Computed values

amorphous Ga-Zn-O with Ga:Zn = 1:1, O atom (bonded to 2 Ga and 1 Zn; 3.17 Å from the defect) at an O vacancy holding one H (charge -1; as H on metal; the missing O was bonded to 2 Ga and 1 Zn; nearest metals Ga at 1.2 Å, Ga at 1.7 Å, Zn at 2.7 Å, Ga at 3.5 Å and Zn at 3.6 Å) by HSE06 on r2SCAN geometries (remark: such values missed their lab check; a learned potential made the glass; metals trap two of the electrons) -> quadrupole coupling C_Q of ¹⁷O 5.39 MHz
the reaction Al(CH3CH(CH2)CH3)2Cl* → Al(CH3CH(CH2)CH3)Cl* + CH3CH(CH2)CH3* on Al-terminated Ni2Al3(10-11) by harmonic transition-state theory on RPBE//rev-vdW-DF2 -> log10 of the forward rate constant in s⁻¹ (200 °C) 9.7, log10 of the forward rate constant in s⁻¹ (300 °C) 10.2, log10 of the forward rate constant in s⁻¹ (400 °C) 10.6, log10 of the backward rate constant in s⁻¹ (300 °C, per site at unit coverages) 4.8, log10 of the reaction probability per collision from the gas (300 °C) -4.1
monoclinic HfO$_{2}$, pair made of a substitutional sulfur impurity at the oxygen site and a substitutional tungsten impurity at the hafnium site (S$_{\mathrm{O}}$–W$_{\mathrm{Hf}}$), charge +1, spin 1/2, on the O site with 4 Hf at a mean 2.20 Å, about C1 symmetry, nucleus: Hf with 6 O at 2.00 to 2.36 Å and 1 S at 2.48 Å, 3.77 Å from the atom with the most spin by DFT-HSE06 (remark: hardly checked against measurements for such a metal; the isotropic part lacks core polarization) -> isotropic ¹⁷⁷Hf hyperfine coupling a 16.9 MHz, axial ¹⁷⁷Hf hyperfine coupling b (A∥ = a + 2b) 0.97 MHz
V_N + 2H defect close to the Si$_{3}$N$_{4}$/Si(001) interface, d$_{int}$ = 0.3 Å (in a-Si$_{3}$N$_{4}$, from interface #1) by DFT-r2SCAN (remark: one site in one model; the carrier is trapped on other atoms nearby; the defect moves or rebonds away from this site; not checked against measurements) -> binding energy (positive if bound) relative to 2 free H atoms (Fermi level at the VBM of Si) 8.11 eV